DFT results

Q: What does DFT (PBEsol) give for Rh2ZnIn5 in No. 84?
A: The lowest ω_opt(Γ) (< 0 if imaginary) is 42.26 cm⁻¹.

Task: estimate the PBEsol+DMFT result for Nb2Cr3Fe in No. 166.
Answer: long-time d-shell moment in the paramagnet (maximum over sites) 0.803 μB and maximum equal-time d-shell moment 2.016 μB

Task: estimate the DFT (PBEsol) result for a neutral Ge-on-C antisite in Lu5Ge3C in No. 193 (cell size N_atoms = 36).
Answer: near-Fermi-level density of states (DOS, window half-width ≈ 0.4 eV) 0.478 states/eV per atom

Q: What does DFT (PBEsol) give for the (10-10) surface of TaReSi in P-62m (11.8 Å film)?
A: The E_surf is 2.78 J m⁻².

Q: What does r2SCAN meta-GGA give for Nb5SiAs2 in I4/mcm?
A: The lattice parameter a is 10.08 angstrom, the unit-cell parameter c is 5.124 angstrom, the volumetric mass density is 8.197 g cm⁻³, the avg. NN distance rNN is 2.631 angstrom and the smallest interatomic separation is 2.562 angstrom.

Task: estimate the HSE12s result for the neutral Ni vacancy (site 4 of 5) in PtNi5GeSi5 in No. 6 (cell size N_atoms = 24).
Answer: near-Fermi-level density of states (DOS, window half-width ≈ 0.4 eV) 0.228 states/eV per atom

Q: What does HSE06 hybrid DFT give for S-site Br (site 2 of 3) in AlPS3Se in No. 1 (1-in-18 replacement)?
A: The lattice parameter a is 5.664 angstrom, the unit cell dimension b is 5.916 angstrom, the unit-cell parameter c is 6.079 angstrom, the average bond length at the dopant site (2 nearest neighbors) is 2.619 angstrom and the volumetric strain based on volume per atom is 2.877 %.

Q: What does PET-OMAD-S (machine-learned potential) give for Mo4GaGeC2 in No. 187?
A: The G_VRH is 81.28 GPa, the Young's modulus E in the Hill approximation is 213.8 GPa, the C11 is 267.8 GPa, the C12 is 132.3 GPa, the C13 is 165.7 GPa and the C33 is 280.5 GPa.

Task: estimate the r2SCAN meta-GGA result for O-site S (site 3 of 3) in Sr3MoO6 in No. 14 (1-in-24 replacement).
Answer: calculated max. energy gap near EF 2.212 eV and calculated occupied-unoccupied gap 2.212 eV

Q: What does SG4 give for the (100) surface of LiCl2 in P-1 (17.5 Å film) (remark: doubtful: it includes the strain energy of another functional's geometry)?
A: The E_surf is 0.10 J m⁻².

Task: estimate the r2SCAN meta-GGA result for the (111) surface of MoCr in Fd-3m (13.8 Å film).
Answer: vacuum work function 4.27 eV

Q: What does HSE06 hybrid DFT give for LaAgGa2 in Cmcm?
A: The speed of sound (shear waves, polycrystal) is 2.396 km s⁻¹ and the Debye temperature derived from elastic moduli is 283.8 K.

Task: estimate the HSE06 hybrid DFT result for the neutral As vacancy in AuSiAs in No. 1 (cell size N_atoms = 36).
Answer: calculated max. energy gap near EF 0.448 eV and calculated occupied-unoccupied gap 0.000 eV

Q: What does PET-OMat-S (machine-learned potential) give for CrNbCN in No. 160 (remark: without LO-TO splitting)?
A: The maximum zone-center phonon frequency (no LO-TO splitting) is 645 cm⁻¹.

Q: What does DFT (PBEsol) give for La3Pd2Pt2Ga4 in No. 71?
A: The bulk modulus B0 is 100 GPa.

Task: estimate the r2SCAN+SOC result for the neutral C vacancy (next to 5 Hf and 1 Ta) in Hf5Ta2C7 in No. 2 (cell size N_atoms = 28).
Answer: near-Fermi-level density of states (DOS, window half-width ≈ 0.4 eV) 0.211 states/eV per atom